DFT results

intermetallic BaCa4Mg (space group P4/mmm, #123), Pb_{Mg} defect, 1 of 4 replaced
functional: MACE-MPA-0 (machine-learned potential)
substitution energy: -1.11 eV

2H-WS2 (space group P63/mmc, #194), Mg_{W} defect, 1 of 8 replaced
functional: PET-OMat-S+D3(BJ) (machine-learned potential)
substitution energy: 2.78 eV

intermetallic V6RhPt (space group Pm-3, #200), Fe_{Rh} defect, 1 of 4 replaced
functional: DFT (LDA)
remark: doubtful: it includes the strain energy of another functional's geometry
substitution energy: 0.34 eV

AlSBr (space group C2/m, #12), Ge_{Al} defect, 1 of 12 replaced
functional: DFT (LDA)
remark: doubtful: it includes the strain energy of another functional's geometry
substitution energy: 3.03 eV

intermetallic Sc5Pb3 (space group P63/mcm, #193), Sb_{Pb} defect, 1 of 12 replaced
functional: DFT-PBEsol
substitution energy: -1.00 eV

ordered Hf0.2Ti0.8C (space group R-3m, #166), W_{Hf} defect, 1 of 4 replaced
functional: hybrid DFT (HSE06)
substitution energy: 1.20 eV

MoTa4Si3C8 (space group P3m1, #156), B_{C} defect (site 4 of 8), 1 of 24 replaced
functional: DFT (r2SCAN)
substitution energy: 0.31 eV

lanthanum zinc nitride La2ZnN2 (space group I4/mmm, #139), C_{N} defect, 1 of 10 replaced
functional: SevenNet-l3i5 (machine-learned potential)
substitution energy: 2.66 eV

zirconium gold arsenide Zr4AuAs (space group P4/mcc, #124), Ti_{Zr} defect, 1 of 16 replaced
functional: r2SCAN+D3(BJ)
substitution energy: 0.53 eV

NbRh2Al3 (space group P4/mmm), Sn substituting for Al (8-fold site), 1 in 12
functional: DFT-PBEsol
substitution energy: 2.04 eV

C40 CrSi2 (space group P6222), Fe substituting for Si, 1 in 18
functional: MACE-MPA-0 (machine-learned potential)
substitution energy: 0.47 eV

intermetallic Ca2Ag3AlSn4 (space group C222, #21), Pb_{Sn} defect (site 3 of 3), 1 of 12 replaced
functional: TM
remark: doubtful: it includes the strain energy of another functional's geometry
substitution energy: 0.72 eV